r2SCAN run on Sn at the Σ9 (221)[1-10] symmetric tilt grain boundary in fcc Rh, substituting for Rh 0.6 Å from the boundary plane, one solute atom per 0.87 nm² (remark: this method missed its lab check) finished: impurity segregation energy with respect to the substitutional position in bulk Rh (negative = attractive) = -0.14 eV